DFT results

orthorhombic Cu2SiSe3 (Imm2), point defect Sb_Se (next to 3 Cu and 1 Si), 1 out of 15 by PET-OMat-S (machine-learned potential) => substitution energy 1.5 eV